Calculated properties

crystal  system  theory  remark  result
germanium diffusion in bulk body-centered cubic molybdenum  -  DFT (r2SCAN)  this method missed its lab check  Q (formation + migration) 4.20 eV
Ni migration along the fcc Rh Σ11 (113)[1-10] symmetric tilt GB  -  DFT (PBEsol)  the same calculation in r2SCAN missed its lab check  activation energy for diffusion along [1-10] (including any defect formation energy) 2.76 eV; activation energy for diffusion along [33-2] (including any defect formation energy) 3.40 eV; activation energy in the easiest direction minus the bulk value -1.01 eV; Q_gb,min − Q_bulk + E_seg -1.11 eV
Al diffusion along the Σ9 (221)[1-10] STGB in fcc Cu  -  DFT (r2SCAN)  this method missed its lab check  activation energy for diffusion along [1-10] (including any defect formation energy) 1.03 eV; activation energy for diffusion along [11-4] (including any defect formation energy) 1.03 eV; activation energy in the easiest direction minus the bulk value -0.85 eV; Q_gb,min − Q_bulk + E_seg -0.87 eV
Th diffusion along the coincidence interface of Ir(111) with N-terminated wurtzite AlN(000-1)  4:3 supercell match, relative rotation 30°, with the strain (1% and 1%) applied to AlN  DFT (PBEsol)  the same calculation in r2SCAN missed its lab check; an idealized interface; may depend on the cell's width  activation energy for diffusion along [-101] (including any defect formation energy) 2.74 eV; activation energy for diffusion along [1-21] (including any defect formation energy) 2.74 eV; activation energy in the easiest direction minus the bulk value -0.64 eV; Q_gb,min − Q_bulk + E_seg -4.99 eV
Ir self-diffusion along the coincidence interface of Ir(111) with Ti-terminated TiN(111)  16:13 supercell match, relative rotation 13.9°, with the strain (0.8% and 0.8%) applied to TiN  DFT (r2SCAN)  this method missed its lab check; an idealized interface; metastable, as the host can rebuild around the defect  activation energy for diffusion along [-101] (including any defect formation energy) 3.52 eV; activation energy for diffusion along [1-21] (including any defect formation energy) 3.52 eV; activation energy in the easiest direction minus the bulk value -0.81 eV
Pd diffusion along the Σ7 (21-30)[0001] symmetric tilt grain boundary in hcp Ru  -  DFT (PBEsol)  the same calculation in r2SCAN missed its lab check  activation energy for diffusion along [0001] (including any defect formation energy) 3.20 eV; activation energy for diffusion along [4-510] (including any defect formation energy) 4.12 eV
S diffusion along the coincidence-site-lattice interface between Ru(0001) and N-terminated TiN(111)  16:13 supercell match, relative rotation 13.9°, with the strain (0.3% and 0.3%) applied to TiN  DFT (PBEsol)  the same calculation in r2SCAN missed its lab check; an idealized interface  activation energy for diffusion along [2-1-10] (including any defect formation energy) 2.89 eV; activation energy for diffusion along [01-10] (including any defect formation energy) 2.89 eV; activation energy in the easiest direction minus the bulk value -0.34 eV; Q_gb,min − Q_bulk + E_seg -2.05 eV
magnesium volume diffusion in crystalline fcc aluminum  -  RPBE  the same calculation in r2SCAN missed its lab check  Q (formation + migration) 1.18 eV
Ge diffusion along the Σ11 (113)[1-10] symmetric tilt grain boundary in fcc Ir  -  RPBE  the same calculation in r2SCAN missed its lab check  activation energy for diffusion along [1-10] (including any defect formation energy) 2.41 eV; activation energy for diffusion along [33-2] (including any defect formation energy) 3.20 eV; activation energy in the easiest direction minus the bulk value -0.89 eV; Q_gb,min − Q_bulk + E_seg -1.42 eV
O diffusion along the Σ5 (210)[001] symmetric tilt grain boundary in bcc Nb  -  RPBE  the same calculation in r2SCAN missed its lab check  activation energy for diffusion along [001] (including any defect formation energy) 0.95 eV; activation energy for diffusion along [1-20] (including any defect formation energy) 1.41 eV; activation energy in the easiest direction minus the bulk value 0.02 eV; Q_gb,min − Q_bulk + E_seg -0.35 eV
O diffusion along the Σ9 (221)[1-10] symmetric tilt grain boundary in bcc W  -  DFT (PBEsol)  the same calculation in r2SCAN missed its lab check  activation energy for diffusion along [1-10] (including any defect formation energy) 1.60 eV; activation energy for diffusion along [11-4] (including any defect formation energy) 1.60 eV; activation energy in the easiest direction minus the bulk value 1.39 eV; Q_gb,min − Q_bulk + E_seg -2.08 eV
Pd diffusion along the Rh(111)/O-terminated α-quartz SiO2(0001) coincidence interface  13:4 supercell match, relative rotation 13.9°, with the strain (-1.5% and -1.5%) applied to SiO2  RPBE  the same calculation in r2SCAN missed its lab check; an idealized interface  activation energy for diffusion along [-101] (including any defect formation energy) 2.12 eV; activation energy for diffusion along [1-21] (including any defect formation energy) 2.12 eV; activation energy in the easiest direction minus the bulk value -1.20 eV; Q_gb,min − Q_bulk + E_seg -1.74 eV
P diffusion along the coincidence interface of Cu(111) with β-Si3N4(0001)  matched at 9:1 surface cells, rotated by 0°, Si3N4 strained by -0.3% and -0.3%  DFT (PBEsol)  the same calculation in r2SCAN missed its lab check; an idealized interface  activation energy for diffusion along [-101] (including any defect formation energy) 1.70 eV; activation energy for diffusion along [1-21] (including any defect formation energy) 1.70 eV
C diffusion along the coincidence interface of Cu(001) with TiN(001)  matched at 13:9 surface cells, rotated by 33.7°, TiN strained by 1.5% and 1.5%  DFT (r2SCAN)  this method missed its lab check; an idealized interface  activation energy for diffusion along [110] (including any defect formation energy) 1.35 eV; activation energy for diffusion along [-110] (including any defect formation energy) 1.35 eV; activation energy in the easiest direction minus the bulk value 0.19 eV; Q_gb,min − Q_bulk + E_seg -1.25 eV
Pt hopping along the Rh/TiN coincidence interface (Rh(111) ∥ TiN(111), Ti-terminated)  16:13 supercell match, relative rotation 13.9°, with the strain (-0.4% and -0.4%) applied to TiN  DFT (r2SCAN)  this method missed its lab check; an idealized interface; metastable, as the host can rebuild around the defect  activation energy for diffusion along [-101] (including any defect formation energy) 3.24 eV; activation energy for diffusion along [1-21] (including any defect formation energy) 3.24 eV; activation energy in the easiest direction minus the bulk value -0.36 eV; Q_gb,min − Q_bulk + E_seg -0.68 eV
lateral P transport along the coincidence interface of the (111) face of Cu with the Si-terminated (111) face of 3C-SiC  13:9 supercell match, relative rotation 13.9°, with the strain (-1.4% and -1.4%) applied to SiC  DFT (r2SCAN)  this method missed its lab check; an idealized interface  activation energy for diffusion along [-101] (including any defect formation energy) 2.26 eV; activation energy for diffusion along [1-21] (including any defect formation energy) 2.26 eV